Calculated properties

reaction CHCHCH* → C$_{2}$H$_{2}$* + CH* on Si-terminated PtSi(011) (axes b < a < c) | RPBE//rev-vdW-DF2 (remark: not checked against measurements; the surface itself rearranges) | ΔE$_{r}$ (each adsorbed species calculated separately) 1.31 eV
elementary step *AlH$_{2}$(N(CH$_{3}$)$_{3}$) → *AlH$_{2}$ + *N(CH$_{3}$)$_{3}$ on the Al termination of RuAl(100) | RPBE//rev-vdW-DF2 (remark: this method puts whole depositions too far uphill) | ΔE$_{r}$ (each adsorbed species calculated separately) -0.14 eV
a-TiO$_{2}$ with a surface OH coverage of 4.1 per nm², reaction O-H* + Hf(NMe2)4 → O-Hf(NMe2)3* + HNMe2 (Hf(NMe2)4 = tetrakis(dimethylamido)hafnium) at a full inhibitor layer of aniline (bound by aniline + OH* → C6H6N* + H2O; 2.7 per nm²), less one molecule per cell,, 1.46 nm² cell | optB88-vdW//r2SCAN+rVV10 (remark: not checked against measurements; one patch of a glass that a learned potential made; the separated products may be too high) | ΔE, separated reactants → separated products -2.11 eV
CH$_{2}$C(CH)CH$_{2}$O + O → CH$_{2}$C(C)CH$_{2}$O + OH reaction with all species adsorbed on Ru(10-15) | r2SCAN+rVV10//rev-vdW-DF2 (remark: not checked against measurements) | ΔE$_{r}$ (each adsorbed species calculated separately) -0.32 eV
the reaction Co(CH2CCH2)(CO)3* → Co(CO)3* + CH2CCH2* on Co(0001) | RPBE//rev-vdW-DF2 (remark: this method puts whole depositions too far uphill; a ligand is bound by another atom than usual; the program warned about an electronic state) | ΔE$_{r}$ (each adsorbed species calculated separately) -0.33 eV
reaction Ta(N(CH3)2)2(NH2)* → Ta(N(CH3)2)2* + NH2* on N-terminated ε-TaN(10-11) | r2SCAN+rVV10//rev-vdW-DF2 (remark: this method puts whole depositions too far uphill) | ΔE$_{r}$ (each adsorbed species calculated separately) -0.60 eV
Si(111) with one H on each top Si atom, etch step (*Si)2SiF2 + H2O2(g) → (*Si)SiF2(OH) + *Si(OH) (H2O2 breaking the Si-Si back bond; once the site has reacted with 1 HF), 1.15 nm² cell | rev-vdW-DF2//r2SCAN+rVV10 (remark: not checked against measurements) | reaction energy ΔE$_{r}$ from the isolated reactants to the product -4.41 eV
Mo(110) with 0.9 Cl per nm² on its terrace, etch step *MoO2 + *Cl → MoO2Cl(g) (the Mo is an adatom, and takes Cl from the terrace), 1.12 nm² cell | rev-vdW-DF2//r2SCAN+rVV10 (remark: not checked against measurements; the open-shell product is less sure) | ΔE$_{rxn}$ (to separated products) 6.05 eV | energy change on desorption of the gaseous product 5.30 eV | energy cost of releasing the gaseous product from its lowest adsorbed form found 5.51 eV
hydroxylated monoclinic HfO2(001), with 7.6 bridging OH per nm², reaction O-H* + Hf(NEtMe)4 → O-Hf(NEtMe)3* + HNEtMe (first ligand exchange), 1.06 nm² cell | HSE06-D3(BJ)//r2SCAN+rVV10 (remark: not checked against measurements) | energy of reaction between isolated reactants and isolated products -2.22 eV | reaction energy at the most stable site found, from separated reactants to separated products -3.00 eV | reaction energy ΔE, separated reactants → adsorbed products (before desorption) -2.82 eV | ΔE$_{des}$ of the gaseous product 0.61 eV
hydroxylated MgO(111), with 13.1 bridging OH per nm², etch step *Mg + *OH + HCl(g) → *Mg-Cl + H2O(g) (HCl turning OH into H2O), 0.91 nm² cell | r2SCAN+rVV10 (remark: not checked against measurements) | E(separated products) − E(separated reactants) -0.37 eV | energy of the adsorbed products relative to the separated reactants -0.86 eV | E$_{des}$ of the gaseous product 0.50 eV
the reaction SiCl2F2* → SiCl2F* + F* on Si-terminated C49-TiSi2(021) (axes a < c < b) | r2SCAN+rVV10//rev-vdW-DF2 (remark: not checked against measurements) | ΔE$_{r}$ (each adsorbed species calculated separately) -0.60 eV
reaction Zn(Me-amd)* → Zn* + Me-amd* on Ni(111), Me-amd: N,N'-dimethylacetamidinate | rev-vdW-DF2 (remark: this method puts whole depositions too far uphill) | ΔE$_{r}$ (each adsorbed species calculated separately) -0.40 eV
H loss from adsorbed CH$_{3}$CH to give CH$_{2}$CH* and H* on β-Mo$_{2}$N(001) with Mo/N termination | rev-vdW-DF2 (remark: not checked against measurements) | ΔE$_{r}$ (each adsorbed species calculated separately) -0.25 eV
bare tungsten(110), reaction AcOH → C2H3O2* + H* (by C-H scission; AcOH = acetic acid), 1.13 nm² cell | rev-vdW-DF2//r2SCAN+rVV10 (remark: not checked against measurements) | energy change from isolated reactants to adsorbed products, surface annealed -1.84 eV
amorphous SiOCN with 11% H (modelled as Si40O40N18C10H14), reaction Si-N + H2 → Si-H + H-N of one molecule with one Si-N bond, at one 1.73 Å bond picked for a low transition state, with the attacked Si bonded to 2 O, 1 N and 1 C, and the leaving N to 3 Si at angles of 107° and 135° to the bond | rev-vdW-DF2 on r2SCAN+rVV10 geometries (remark: the same calculation in r2SCAN+rVV10 missed its lab check on reaction energies; the glass is a bond-switching model; the attacked bond doesn't fully break) | energy of the product minus that of the free molecule plus the empty glass 1.53 eV
dissociation of adsorbed ZnCl into adsorbed Zn and Cl on Cu(111) | rev-vdW-DF2 (remark: this method puts whole depositions too far uphill) | ΔE$_{r}$ (each adsorbed species calculated separately) 0.15 eV
OH-terminated a-WO$_{3}$ (4.1 OH/nm²) as a model for tungsten native oxide, reaction O-H* + MoO2(acac)2 → O-MoO2(acac)* + Hacac (MoO2(acac)2 = bis(acetylacetonato)dioxomolybdenum), 1.46 nm² cell | optB88-vdW//r2SCAN+rVV10 (remark: not checked against measurements; one patch of a glass that a learned potential made) | ΔE, separated reactants → separated products -0.96 eV
splitting of surface-bound HCl into chlorine and hydrogen adatoms on the (111) face of rhodium precovered with 6.0 iodine atoms per square nanometer, 1.01 nm² cell | RPBE//rev-vdW-DF2 (remark: not checked against measurements) | ΔE$_{r}$ (each adsorbed species calculated separately) -0.32 eV
SiO$_{2}$ in the amorphous state, reaction Si-O + HCl → Si-Cl + H-O of one molecule with one Si-O bond, lowest found in a search over such bonds | r2SCAN on r2SCAN+rVV10 geometries (remark: the same calculation in r2SCAN+rVV10 missed its lab check on reaction energies; a learned potential made the glass) | energy of the product minus that of the free molecule plus the empty glass -0.15 eV
the reaction C2H6* → 2 CH3* on Si-terminated tetragonal MoSi2(112) | RPBE//rev-vdW-DF2 (remark: not checked against measurements) | ΔE$_{r}$ (each adsorbed species calculated separately) -1.16 eV
a-SiBCN (8 at.% H, Si$_{28}$B$_{24}$N$_{54}$C$_{8}$H$_{10}$ supercell), reaction B-C + H2O → B-OH + H-C of one molecule with one B-C bond, at one 1.6 Å bond picked as typical, with the attacked B bonded to 2 N and 1 C, and the leaving C to 4 B at angles of 108°, 118° and 119° to the bond | r2SCAN+rVV10 (remark: this method missed its lab check on reaction energies; the glass is a bond-switching model; this glass's gap and easiest reactions may be those of defects) | energy of the product minus that of the free molecule plus the empty glass 0.37 eV
Cu$_{2}$O(100) with bridging OH at an areal density of 5.6/nm², standing in for copper's native oxide, reaction [C2H3O2]* + Ru(tmm)(CO)3 → [C2H3O2]Ru(tmm)(CO)2* + CO (Ru(tmm)(CO)3 = tricarbonyl(trimethylenemethane)ruthenium) at a full inhibitor layer of acetic acid (bound by AcOH + OH* → C2H3O2* + H2O; 5.6 per nm²), less one molecule per cell,, 1.43 nm² cell | rev-vdW-DF2//r2SCAN+rVV10 (remark: not checked against measurements) | E(adsorbed products) − E(separated reactants) 1.04 eV | ΔE, separated reactants → separated products 1.12 eV
otherwise clean Ge(001)-2×1 with one P atom as the first atom's dimer partner, reaction H* + H* → H2(g) (recombinative desorption) at neighbouring atoms of two dimers in one row (Ge-H and Ge-H), 2.56 nm² cell | rev-vdW-DF2//r2SCAN+rVV10 (remark: not checked against measurements) | reaction energy with products at infinite separation 0.94 eV | ΔE$_{rxn}$ (adsorbed products, before desorption) 0.90 eV | ΔE$_{des}$ of the gaseous product 0.04 eV
clean tetragonal SrTiO$_{3}$(001) with SrO as the outermost layer, etch step *OH + *OH → *O + H2O(g) (H2O forming from OH and a neighbouring OH; once the site has reacted with 2 HBr), 1.21 nm² cell | rev-vdW-DF2//r2SCAN+rVV10 (remark: not checked against measurements; the initial surface may have a lower form) | ΔE$_{rxn}$ (to separated products) 1.37 eV
reaction Co(CO)* → Co* + CO* on Si-terminated CoSi2(111) precovered with 16.1 Si per nm², 1.12 nm² cell | RPBE//rev-vdW-DF2 (remark: this method puts whole depositions too far uphill) | ΔE$_{r}$ (each adsorbed species calculated separately) 1.87 eV
(110) surface of tantalum carrying 3.3 F per nm² on the terrace, etch step *TaOF2 + *F → TaOF3(g) (the Ta is an adatom, and takes F from the terrace), 1.23 nm² cell | rev-vdW-DF2//r2SCAN+rVV10 (remark: not checked against measurements; its electronic state is in doubt) | ΔE$_{rxn}$ (to separated products) 3.25 eV | surface reaction energy before product desorption 0.52 eV | energy change on desorption of the gaseous product 2.73 eV | reaction energy to the adsorbed product in its most stable configuration found 0.12 eV
surface reaction SiI_ad → I_ad + Si_ad on the Ni termination of δ-Ni$_{2}$Si(100) (unit cell with b < a < c) | RPBE//rev-vdW-DF2 (remark: not checked against measurements; a bond is so stretched that an adsorbate may be little more than its pieces; the surface itself rearranges) | ΔE$_{r}$ (each adsorbed species calculated separately) -0.66 eV
reaction SiH3OCH(CH2N(CH3)2)(CH3)* → dmap* + SiH3* on Ni/Si-terminated NiSi(010) (axes b < a < c), dmap: 1-dimethylamino-2-propoxide | r2SCAN+rVV10//rev-vdW-DF2 (remark: not checked against measurements; a pose with a barely broken bond is lower) | ΔE$_{r}$ (each adsorbed species calculated separately) -0.86 eV
Si$_{28}$B$_{6}$P$_{4}$O$_{75}$ glass (a borophosphosilicate with Si, B and P in the atomic proportions 14:3:2), reaction Si-O + HF → Si-F + H-O of one molecule with one Si-O bond, at one 1.6 Å bond picked for a low transition state, with the attacked Si bonded to 4 O, and the leaving O to 2 Si at an angle of 138° to the bond | r2SCAN+rVV10 (remark: this method missed its lab check on reaction energies; the glass is a bond-switching model) | energy of the product minus that of the free molecule plus the empty glass -0.36 eV
the reaction Me-amd* → CH3NC(CH3)NCH2* + H* on Al/Ir-terminated IrAl(110), Me-amd: N,N'-dimethylacetamidinate | rev-vdW-DF2 (remark: not checked against measurements) | ΔE$_{r}$ (each adsorbed species calculated separately) -0.42 eV
surface-fluorinated α-Al$_{2}$O$_{3}$(0001), 15.3 F nm⁻², ligand transfer F* + Si(CH3)3(NMe2) → NMe2* + SiF(CH3)3, which hands NMe2 to a top Al atom (originally bonded to 3 O and 3 F), 1.37 nm² cell | r2SCAN+rVV10 (remark: not checked against measurements; a surface atom is also pulled from its site; the product has a lower form) | E$_{rxn}$, isolated reactants to isolated products 2.44 eV | energy change on desorption of the gaseous product 0.89 eV
*CHNH$_{2}$ → *NH$_{2}$ + *CH on the Si-terminated (10-12) facet of NbSi$_{2}$ | RPBE//rev-vdW-DF2 (remark: not checked against measurements; the surface itself rearranges) | ΔE$_{r}$ (each adsorbed species calculated separately) -1.38 eV